Simulation summary

compound  symmetry  case  method  isotropic ¹³C hyperfine coupling constant [MHz]  axial component b of the carbon-13 hyperfine tensor (A∥ = a + 2b) [MHz]  spin-up minus spin-down electron count in the atom's Voronoi cell [electrons]  integrated s spin density inside the atomic PAW sphere [electrons]  local p-channel spin population (PAW-sphere projection) [electrons]
4H-carborundum  P6_3mc  B_{Si}-Cl_{C} complex, 4H polytype, charge -1, spin 1/2, on the hexagonal site of C and the quasi-cubic site of Si, about C1 symmetry, nucleus: C with 4 Si at 1.83 to 1.90 Å, 1.83 Å from the atom with the most spin  HSE06 hybrid DFT  22.4  2.25  0.033  0.003  0.005